DFT results

We ran WC on InBN₂ in #156 and found that its hole conductivity effective mass (directional harmonic mean) is 0.381 m_0.
When ordered Mg₀.₅Zn₀.₅Se in #186 is calculated with DFT-PBEsol, the hole conductivity effective mass (directional harmonic mean) is 0.309 m_0.
When Zr₂TiGeO₈ in #8 (ε_biax = +1% in the (100) plane) is calculated with TPSS (remark: doubtful), the hole conductivity effective mass (directional harmonic mean) is 7.838 m_0.
When ordered LiTa₀.₅Nb₀.₅O₃ in #5 (uniaxial [010] strain of +1%) is calculated with DFT-PBE, the hole conductivity effective mass (directional harmonic mean) is 1.566 m_0, the strain-induced change in total energy is 0.462 meV atom⁻¹ and the applied uniaxial stress (σ > 0 for tension) is 1.565 GPa.
We ran GLLB-SC on Pb2ZrSnO6 in P4mm and found that its hole conductivity effective mass (directional harmonic mean) is 0.760 m_0.
When ordered Cd₀.₇₅Zn₀.₂₅Se₀.₂₅Te₀.₇₅ in #160 is calculated with DFT-PBE, the hole conductivity effective mass (directional harmonic mean) is 0.136 m_0.
We ran optB86b-vdW+U on ordered Sn₀.₂₅Ge₀.₇₅O₂ in #12 and found that its hole conductivity effective mass (directional harmonic mean) is 1.401 m_0.
When ordered Cd₀.₅Zn₀.₅S in #186 (ε_biax = +2% in the (101̄0) plane) is calculated with GLLB-SC, the hole conductivity effective mass (directional harmonic mean) is 0.516 m_0.
When rutile ZnF₂ (+3% axial strain along [001] at fixed cross-section) is calculated with DFT-PBE (remark: doubtful), the hole conductivity effective mass (directional harmonic mean) is 1.702 m_0.
When ZrS₂ in #29 (uniaxial [100] strain of +0.75%) is calculated with RPBE, the hole conductivity effective mass (directional harmonic mean) is 0.367 m_0.
When ordered AlP₀.₈₇₅As₀.₁₂₅ in #25 is calculated with DFT-r2SCAN, the hole conductivity effective mass (directional harmonic mean) is 0.354 m_0.
We ran DFT-PBE on brookite TiO₂ in #61 and found that its hole conductivity effective mass (directional harmonic mean) is 1.508 m_0. Measurements on TiO2 (anatase, I41/amd) find a hole mass of 0.8 m_e (298 K).
We ran DFT-PBE on Cs₂AgBiCl₆ double perovskite (ε_biax = -3.6% in the (111) plane) and found that its hole conductivity effective mass (directional harmonic mean) is 0.441 m_0, its strain-induced change in total energy is 9.510 meV atom⁻¹ and its average of the two in-plane principal stresses (tension taken as positive) is -1.275 GPa.
When ordered ZrS₁.₇₅Se₀.₂₅ in #156 is calculated with PBE+D3(BJ), the hole conductivity effective mass (directional harmonic mean) is 0.304 m_0.
When OsRuAs₄ in #10 is calculated with DFT-PBEsol (remark: doubtful), the hole conductivity effective mass (directional harmonic mean) is 0.849 m_0.
We ran SCAN on GaBPAs in #160 and found that its hole conductivity effective mass (directional harmonic mean) is 0.221 m_0.
When SrAl₂HfO₆ in #155 (keeping the BaAl₂HfO₆ lattice) is calculated with r2SCAN+rVV10 (remark: doubtful), the hole conductivity effective mass (directional harmonic mean) is 1.676 m_0.
We ran DFT (LDA) on Tl3AsS3 in R3m (-1% biaxial strain in the (11-20) plane) and found that its hole conductivity effective mass (directional harmonic mean) is 0.349 m_0.
We ran DFT-r2SCAN on ordered Ge₀.₅Si₀.₅O₂ in #65 (keeping the SnSiO₄ lattice) and found that its hole conductivity effective mass (directional harmonic mean) is 1.438 m_0.
When Sr₂ZrSnO₆ in #53 is calculated with vdW-DF2 (remark: doubtful), the hole conductivity effective mass (directional harmonic mean) is 2.215 m_0.
We ran DFT-PBE on InGa₃Al₂N₆ in #156 and found that its hole conductivity effective mass (directional harmonic mean) is 0.626 m_0.
When Al₂ScN₃ in #156 (uniaxial [11̄00] strain of +3%) is calculated with vdW-DF2, the hole conductivity effective mass (directional harmonic mean) is 2.721 m_0.
When 15R-SiC (applied [0001]–[112̄0] shear of +1.5%) is calculated with GFN1-xTB (tight binding), the hole conductivity effective mass (directional harmonic mean) is 0.917 m_0. In the lab, unstrained SiC (6H, P63mc) shows a hole mass of 1 m_e.
When KMgYN₂ in #115 (at a pressure of 1 GPa) is calculated with DFT-PBEsol, the hole conductivity effective mass (directional harmonic mean) is 2.432 m_0.